{"compound": "InBiSb₂Te₆", "space_group": "Cm", "system": "two-dimensional (2D) nanosheet, N = 2 layers", "method": "PBE+D3(BJ)", "remark": "doubtful", "electron affinity [eV]": 4.70}
{"compound": "AlInN₂ (112̄0) surface", "space_group": "P3m1", "system": "9.8 Å thin film", "method": "GGA-PBE", "electron affinity [eV]": 4.12}
{"compound": "In2Si2O7", "space_group": "C2/m", "system": "(110) surface, 5.1 Å film", "method": "PBE+D3(BJ)", "electron affinity [eV]": 5.51}
{"compound": "rock-salt YN", "space_group": "Fm-3m", "system": "(001) surface, 7.3 Å film", "method": "LAK", "electron affinity [eV]": 2.45}
{"compound": "GaInPAs (112̄0) surface", "space_group": "R3m", "system": "10.4 Å thin film", "method": "PBEsol+D3(BJ)", "electron affinity [eV]": 4.01}
{"compound": "Hf2ZrSe6", "space_group": "C2/m", "system": "sheet, 2 layers", "method": "PBE0@PBE", "electron affinity [eV]": 4.41}
{"compound": "PbFBr (100) surface", "space_group": "P4/nmm", "system": "4.1 Å thin film", "method": "HSE06@PBE", "electron affinity [eV]": 3.12}
{"compound": "Ge₂STe (010) surface", "space_group": "Cm", "system": "6.0 Å thin film", "method": "GGA-PBEsol", "electron affinity [eV]": 4.23}
{"compound": "rhombohedral aluminum carbide (112̄0) surface", "space_group": "R3̄m", "system": "8.3 Å thin film", "method": "r²SCAN", "electron affinity [eV]": 3.65}
{"compound": "GaBN₂ (112̄0) surface", "space_group": "P3m1", "system": "8.6 Å thin film", "method": "r²SCAN+rVV10", "electron affinity [eV]": 2.97}
{"compound": "ZnCdMgO₃ (112̄0) surface", "space_group": "P3m1", "system": "9.4 Å thin film", "method": "GGA-PBE", "electron affinity [eV]": 4.30}
{"compound": "Janus SnSSe", "space_group": "P3m1", "system": "two-dimensional (2D) nanosheet, N = 3 layers", "method": "DFT-LDA", "remark": "doubtful", "electron affinity [eV]": 5.27}